Computed values

- a bilayer of α-In2Se3-type Ga2Te3 (fourfold side up) on α-In2Se3-type Ga2Te3 (fourfold side down) with its upper layer shifted 5/6 of the cell's long diagonal from AbBcA AbCcA stacking, sites lettered from the bottom, anions in capitals, AbBcA BcAaB is at 1/3: r2SCAN+rVV10 (remark: not checked against measurements; a layer's own planes slip at some shifts, so it may keep its form only by symmetry) energy above the AbBcA BcAaB stacking 44.68 meV per unit cell, interlayer separation measured between the facing planes of atoms 3.566 Å